Al2O3-HfO2-TiO2-Sc2O3 glass (34.2 mol% TiO2, 22.4 mol% Al2O3 and 9.2 mol% Sc2O3, balance HfO2); r2SCAN with HSE06's shift (remark: a learned potential made the glass); theoretical optical gap E_opt from Tauc extrapolation: 4.39 eV; real part of the refractive index at 633 nm: 2.053